Computed values

[r²SCAN] W13Re12Ga4 in I-43m, (110) surface: surface energy = 2.86 J/m^2